[r2SCAN (VASP)] hexagonal cadmium(II) selenide (No. 186), Na on an interstitial site at the deformation-type I2 stacking fault on (0001), charge state +1, relative to its most stable bulk site on the lower-energy side of the polar fault (remark: not checked against measurements; uncertain by about 0.01 eV from the potential step across the fault): site energy (12.3 Å from the fault's middle towards the cation face, beside 6 Se and 3 Cd) = 0.052 eV